Compound & Symmetry & Case & Functional & Heat of solution of Sb on N's site [eV] & Heat of solution of Sb on N's site at saturation [eV] & Change of volume by one atom of Sb on N's site [Å³] \\
\hline
Hf$_{11}$N$_{12}$ & P-1 & isolated Sb impurity & r²SCAN & 5.46 & 5.46 & 14.4 \\